Simulation summary

Formula, Symmetry, System, Method, Volume [A^3/atom]
ScNiBi2, P4/nmm, at 2 GPa, DFT-r2SCAN, 21.8
TiZnGa intermetallic, P6₃/mmc, -, r²SCAN+D3(BJ), 14.8